crystal  system  method  remark  average AIM (Bader) charge of Mg [e]  average AIM (Bader) charge of Zr [e]  average AIM (Bader) charge of O [e]
polar Pca2₁ ZrO2 containing Mg on 6.25% of cation sites together with compensating O-site vacancies on 3.12% of O sites  +2% biaxial strain relative to the polar phase's (111) plane, lowest-energy orientation for this phase, one Zr30Mg2O62 SQS cell  r2SCAN+rVV10  the best-oriented polar phase is strongly distorted  1.76  2.69  -1.36